{"formula": "diamond-cubic Ge", "sg": "Fd-3m, #227", "case": "carbon interstitial, net charge: +1, unpaired electrons: 1", "xc": "DFT-PBEsol", "remark": "rough, as its electronic state depends on the k-points; the host's gap nearly or wholly closes in this functional; the force constants are rough; sensitive to a small gap between the defect's levels", "bond-stretching force constant k between C and its nearest Ge neighbor [eV/Å²]": 16.5, "k_stretch(C–Ge) for the 2nd–3rd closest Ge atoms to C [eV/Å²]": 11.2}